Calculated properties

Formula & Space group & Functional & Remark & ħ²ω_p² (Drude, E ∥ a) [eV²] & Squared Drude plasma frequency (ħω_p)² along b [eV²] & c-axis Drude plasma energy squared [eV²] \\
\hline
LiRh3 & Imm2 & r²SCAN + spin-orbit coupling & not checked against measurements & 65.0 & 23.6 & 37.7 \\